(100)-oriented Zr<sub>3</sub>Si<sub>2</sub> surface [P4/mbm], 3.6 Å film; PET-OMat-S (machine-learned potential); surface energy 2.2 J/m²
(11-20)-oriented Cd<sub>2</sub>Hg<sub>2</sub>SeTe<sub>3</sub> surface [P3m1], 6.8 Å film; PET-OMat-S (machine-learned potential); surface energy 0.1 J/m²
(110)-oriented ordered Sn<sub>0.5</sub>Si<sub>0.5</sub>O<sub>2</sub> surface [C222<sub>1</sub>], 15.3 Å film; LDA (remark: doubtful: it includes the strain energy of another functional's geometry); surface energy 0.6 J/m²
Al2NP [P3m1], (11-20) surface, 3.5 Å film; PBEsol; surface energy 0.5 J/m²
(110)-oriented Pb<sub>3</sub>SnSeTe<sub>3</sub> surface [P4/mmm], 16.1 Å film; r2SCAN (remark: doubtful: it includes the strain energy of another functional's geometry); surface energy 0.1 J/m²
rutile TiO2 [P42/mnm], (100) surface, 6.9 Å film; LDA (remark: doubtful: it includes the strain energy of another functional's geometry); surface energy 1.2 J/m²; vs experimental value: TiO2 (rutile, P42/mnm): mean surface energy 2.2 J/m² (surface enthalpy)
Nb [Im-3m], (111) surface, 8.6 Å film; PBE; surface energy 2.4 J/m²; vs experimental value: Nb (Im-3m): mean surface energy 2.1 J/m² (high temperature, printed temperature unit doubtful)
(100)-oriented La<sub>3</sub>Pb<sub>7</sub> surface [Cmmm], 9.5 Å film; LDA; surface energy 0.8 J/m²